compound	symmetry	functional	remark	result
V₃RhH	Pm3̄m	r²SCAN+rVV10	-	highest Γ-point phonon frequency without LO–TO splitting 1251 cm^-1; min. optical phonon freq. 141 cm^-1; frequency ω for in-phase motion of hydrogen and its periodic copies 1245 cm^-1
Li5B4C6	C2/m	r²SCAN+rVV10	-	heat of formation -0.35 eV/atom
zincblende HgTe	-	r²SCAN+rVV10	-	net magnetic moment μ 0.00 μB/atom
CsCaHCl2	P4/mmm	HSE06	-	calculated E_gap 4.68 eV
LaNi₄Zn	P6̄m2	PBEsol	-	minimum eigenvalue of the electron-phonon resistivity tensor ρ_e-ph at 300 K 18.63 μΩ·cm; electrical resistivity anisotropy ratio (max/min) 1.61; phonon-limited electrical resistivity at 77 K from the Ziman formula 4.09 μΩ·cm; phonon-limited temperature coefficient of resistivity α (300 K) 0.36 % per K; electron mean free time in the Drude model at 300 K 19.1 fs; Drude plasma frequency ω_p from PBEsol 3.21 eV
HfSeS2	P-1	a calculation of effective masses (r²SCAN on HSE06+D3's structure, without spin-orbit coupling)	-	direction-averaged hole mass 1.00 m_e; DOS effective mass of electrons m_de 1.33 m_e; lightest principal electron mass 0.08 m_e; largest principal value of the conduction-band effective mass tensor 12.96 m_e; CB to CB+1 separation ΔE at the CBM k-point 0.26 eV; density of states effective mass of holes m_dh 1.99 m_e
Ti₂CdC MAX phase	-	PBEsol	-	electrical resistivity at 300 K 17.7 μΩ·cm
ordered GaSe₀.₂₅S₀.₇₅	P3m1	an independent-particle absorption spectrum (r²SCAN+rVV10, shifted to HSE06's gap)	-	birefringence at 589 nm 0.011; refractive index n (λ = 589 nm) 2.69; calculated absorption onset relative to the band gap 0.44 eV
PrPd₂Hg₄Tl₃	I4̄m2	r²SCAN+rVV10	4f levels left out	calculated E_gap 0.00 eV
beta-AuSe	C2/m	r²SCAN+rVV10	-	density ρ 9.78 g cm⁻³; E_hull (compound itself excluded from the hull) -55 meV per atom; cohesive energy per atom 3.35 eV/atom
SrSn₂Cl₆	P2₁2₁2₁	HSE06	-	calculated E_gap 4.14 eV
BaPb2HfO6	R3	HSE06	-	calculated E_gap 3.55 eV